Simulation summary

We ran r2SCAN+rVV10 on SiCH2Cl3 in P21/c and found that its electron DOS effective mass is 0.61 mₑ, its conduction-band effective DOS at 300 K is 1.2e+19 per cm³, its CB1–CB2 separation is 0.28 eV, its hole mass is 4.1 mₑ, its effective hole mass for density of states calculations is 4.4 mₑ and its NV (300 K) is 2.3e+20 per cm³. When YUF₆ in Fm-3m, cubic is calculated with r2SCAN+U, the electron DOS effective mass is 0.41 mₑ, the conduction-band effective DOS at 300 K is 6.5e+18 per cm³, the spacing of the two lowest conduction bands in the spin channel of the CBM is 1.24 eV, the ΔE from CBM to opposite-spin CBM is 0.12 eV, the effective hole mass for density of states calculations is 46 mₑ and the NV (300 K) is 7.8e+21 per cm³. We ran r2SCAN+rVV10 on C4H4BrN2NaO3 in C2/c and found that its electron DOS effective mass is 10 mₑ, its conduction-band effective DOS at 300 K is 8.1e+20 per cm³, its CB1–CB2 separation is 0.00 eV, its hole mass is 15 mₑ, its effective hole mass for density of states calculations is 10 mₑ and its NV (300 K) is 8.1e+20 per cm³. We ran r2SCAN+rVV10 on C₁₂H₁₂N₂S₂ in P2₁, monoclinic and found that its electron DOS effective mass is 7.8 mₑ, its conduction-band effective DOS at 300 K is 5.5e+20 per cm³, its CB1–CB2 separation is 0.00 eV, its hole mass is 4.0 mₑ, its effective hole mass for density of states calculations is 3.9 mₑ and its NV (300 K) is 1.9e+20 per cm³. We ran r2SCAN+rVV10 on C₁₁H₁₂OS₂ in P-1, triclinic and found that its electron DOS effective mass is 6.6 mₑ, its conduction-band effective DOS at 300 K is 4.2e+20 per cm³, its CB1–CB2 separation is 0.01 eV, its hole mass is 8.5 mₑ, its effective hole mass for density of states calculations is 6.3 mₑ and its NV (300 K) is 3.9e+20 per cm³. When LaTeF in P4/nmm, tetragonal is calculated with r2SCAN, the electron DOS effective mass is 0.54 mₑ, the conduction-band effective DOS at 300 K is 9.9e+18 per cm³, the CB1–CB2 separation is 0.65 eV, the hole mass is 0.55 mₑ, the effective hole mass for density of states calculations is 1.3 mₑ and the NV (300 K) is 3.9e+19 per cm³. We ran r2SCAN on Li2AuPS4 in I-4 and found that its electron DOS effective mass is 3.5 mₑ, its conduction-band effective DOS at 300 K is 1.6e+20 per cm³, its CB1–CB2 separation is 0.74 eV, its hole mass is 1.3 mₑ, its effective hole mass for density of states calculations is 1.9 mₑ and its NV (300 K) is 6.7e+19 per cm³. When Li2CaGeSe4 in I-42m is calculated with r2SCAN, the electron DOS effective mass is 0.39 mₑ, the conduction-band effective DOS at 300 K is 6.2e+18 per cm³, the CB1–CB2 separation is 2.16 eV, the hole mass is 0.65 mₑ, the effective hole mass for density of states calculations is 0.68 mₑ and the NV (300 K) is 1.4e+19 per cm³. We ran r2SCAN+U on NaTl2V3F12 in R-3m and found that its electron DOS effective mass is 3.1 mₑ, its conduction-band effective DOS at 300 K is 1.4e+20 per cm³, its spacing of the two lowest conduction bands in the spin channel of the CBM is 0.31 eV, its ΔE from CBM to opposite-spin CBM is 1.34 eV, its hole mass is 6.2 mₑ and its effective hole mass for density of states calculations is 4.6 mₑ. When FrLiMgSe₂ in I-4m2, tetragonal is calculated with r2SCAN+rVV10, the electron DOS effective mass is 0.22 mₑ, the conduction-band effective DOS at 300 K is 2.7e+18 per cm³, the CB1–CB2 separation is 1.02 eV, the hole mass is 2.4 mₑ, the effective hole mass for density of states calculations is 6.6 mₑ and the NV (300 K) is 4.2e+20 per cm³. When Li₃V₅O₁₀ in P-1, triclinic is calculated with r2SCAN+U, the electron DOS effective mass is 5.8 mₑ, the conduction-band effective DOS at 300 K is 3.5e+20 per cm³, the spacing of the two lowest conduction bands in the spin channel of the CBM is 0.07 eV, the hole mass is 14 mₑ, the effective hole mass for density of states calculations is 12 mₑ and the NV (300 K) is 1e+21 per cm³. When Na4Sc3UTe8 in R-3m is calculated with r2SCAN+rVV10, the electron DOS effective mass is 1.4 mₑ, the conduction-band effective DOS at 300 K is 4.4e+19 per cm³, the spacing of the two lowest conduction bands in the spin channel of the CBM is 0.00 eV, the hole mass is 16 mₑ, the effective hole mass for density of states calculations is 7.7 mₑ and the NV (300 K) is 5.4e+20 per cm³.